Simulation summary

When Te₂Se (space group P6₃mc, no. 186) is calculated with G0W0@r²SCAN (with r²SCAN's spin-orbit coupling added), the theoretical least direct gap by G0W0 with spin-orbit coupling is 0.45 eV and the theoretical excess of the least direct gap over the band gap by G0W0 with spin-orbit coupling is 0.08 eV. When Hf₆Pb₄B₃ (space group P-3m1, no. 164) is calculated with r²SCAN, the formation energy is -0.45 eV/atom. We ran r²SCAN+U+rVV10 on Cu₁₄MgO₁₆ (space group P-1, no. 2) and found that its net magnetic moment is 0.00 μB/atom. When V₂O₅ (space group P2₁/m, no. 11) (metal: Li, role: cathode, start: crystal) is calculated with r²SCAN+D4 (remark: the crystal is unstable), the mean voltage with Li down to 1.5 V is 2.88 V. We ran HSEsol on ordered In₀.₅Ga₀.₅N (space group P-4m2, no. 115) and found that its formation energy is -0.28 eV/atom. We ran r²SCAN on L21 Co₂TaSi and found that its largest atomic moment is 1.41 μB, its magnetisation is 0.68 T, its size of the spin polarisation at Fermi level is 65 % and its lead of parallel spins over the best other order is 7 meV per magnetic atom. We ran HSE06 on Ca₅ZnO₆ (space group C2/m, no. 12) and found that its theoretical band gap is 5.15 eV. When Ga₃Mo₄Te₁₁ (space group P321, no. 150) is calculated with r²SCAN+rVV10, the formation energy is -0.33 eV/atom. We ran r²SCAN on Mg6Cu16Si7-type Ta₆Ni₁₆Ge₇ and found that its shear modulus is 103 GPa and its Young's modulus is 269 GPa. When the (001) surface of CsLaTe4 (space group P4/nbm) is calculated with r²SCAN+rVV10 (remark: may be polar), the surface energy is 0.63 J/m2. We ran HSE06 on Sr₃As₂O₄F₄ (space group P2₁/c, no. 14) and found that its theoretical least direct gap is 5.29 eV, its density is 4.11 g/cm³ and its energy above competing phases is 16 meV/atom. We ran r²SCAN on the (11-20) SrCa₂WO₆ surface (space group R3, no. 146) (against: GaN) (remark: a learned potential puts a cut that couldn't be used 0.24 J/m² lower) and found that its semilocal ionisation energy is 6.73 eV and its semilocal electron affinity is 2.82 eV. When CuAl₄P₇ (space group I4₁/a, no. 88) is calculated with a learned potential, on slabs that it relaxed and DFT didn't, the mean surface energy of the equilibrium shape, from slabs that a learned potential relaxed and DFT didn't is 0.94 J/m², the share of the equilibrium shape on its main form of face, from slabs that a learned potential relaxed and DFT didn't is 53 %, the flatness of the equilibrium shape, from slabs that a learned potential relaxed and DFT didn't is 1.15, the elongation of the equilibrium shape, from slabs that a learned potential relaxed and DFT didn't is 1 and the sphericity of the equilibrium shape, from slabs that a learned potential relaxed and DFT didn't is 0.94. When Pt₃Au (space group R-3m, no. 166) is calculated with r²SCAN, the density is 20.56 g/cm³, the energy above competing phases is 30 meV/atom, the cohesive energy is 5.09 eV/atom and the states at Fermi level is 1.26 per eV per atom. We ran r²SCAN on Sc9Co4Ga3 (space group P4/mmm) and found that its shear modulus is 54 GPa and its Young's modulus is 132 GPa. When Cs3Sr2F7 (space group I4/mmm) is calculated with HSE06, the theoretical least direct gap is 7.99 eV. When Sr₃Nb₄Zn₁₀ (space group P-6m2, no. 187) is calculated with r²SCAN+rVV10, the bulk modulus is 56 GPa. When the (001) GaTaO₄ surface (space group C2/m, no. 12) (against: SiC) is calculated with HSE06, as a correction to r²SCAN, the ionisation energy by HSE06 is 8.23 eV and the electron affinity by HSE06 is 2.38 eV. When HfW₂O₈ (space group C2/c, no. 15) is calculated with r²SCAN, the formation energy is -2.69 eV/atom. When the (10-12) CoSn-type PtTl surface is calculated with r²SCAN, the surface energy is 0.73 J/m2. We ran r²SCAN+rVV10 on GaVI₃ (space group Cmcm, no. 63) (remark: the magnetic order is undecided) and found that its largest atomic moment is 2.66 μB, its magnetisation is 0.22 T and its lead of parallel spins over the best other order is 1 meV per magnetic atom. We ran G0W0@r²SCAN (with r²SCAN's spin-orbit coupling added) on Bi₄GeSe₇ (space group P-3m1, no. 164) and found that its theoretical least direct gap by G0W0 with spin-orbit coupling is 0.40 eV and its theoretical excess of the least direct gap over the band gap by G0W0 with spin-orbit coupling is 0.00 eV. When Sn₃Si₂O(PO₄)₆ (space group R-3, no. 148) is calculated with G0W0 with the Bethe-Salpeter equation (from r²SCAN), the theoretical optical gap by G0W0 and the Bethe-Salpeter equation is 6.81 eV, the energy of the lowest direct exciton by G0W0 and the Bethe-Salpeter equation is 6.81 eV and the theoretical binding energy of the exciton that the optical gap counts is 1.15 eV. When InAsO₄ (space group P3₁21, no. 152) is calculated with HSE06, the net magnetic moment is 0.00 μB/atom.